DFT results

B2NP, sheet; hybrid DFT (HSE06); calculated energy gap 2.81 eV
Mg4S2I3Br [Cm]; HISS; calculated direct band gap 3.823 eV; directionally averaged hole effective mass (harmonic mean) 0.523 m_0